At the PET-OMAD-S (machine-learned potential) level, TiTaMoAl (space group F-43m, No. 216) shows a G_Hill of 44.94 GPa, an aggregate Young's modulus Y (VRH) of 124.0 GPa, a c11 of 197.8 GPa, a c12 of 157.3 GPa, a c44 of 75.98 GPa and a Hill-averaged Poisson ratio of 0.379.
At the DFT-PBEsol level, Na2HgBr3Cl (space group Amm2) shows a G_Hill of 7.97 GPa, an aggregate Young's modulus Y (VRH) of 20.28 GPa, a highest Gamma-point phonon wavenumber of the calculated cell of 197.7 cm^-1, a mixing enthalpy with respect to Cmmm Na2HgBr4 and Cmmm Na2HgCl4 of 5.099 meV atom⁻¹, a Hill-averaged Poisson ratio of 0.272 and an isotropic aggregate VP of 2.418 km s⁻¹.
At the MACE-MPA-0 (machine-learned potential) level, Zr6PtAg (space group Pm-3) shows a G_Hill of 32.22 GPa, an aggregate Young's modulus Y (VRH) of 88.80 GPa, a c11 of 180.0 GPa, a c12 of 92.19 GPa, a c44 of 26.14 GPa and a Hill-averaged Poisson ratio of 0.378.
At the DFT-r2SCAN level, CdZn6Se7 (space group R3m) shows a G_Hill of 26.74 GPa, an aggregate Young's modulus Y (VRH) of 70.21 GPa, a c11 of 103.9 GPa, a c12 of 43.38 GPa and a c13 of 37.90 GPa.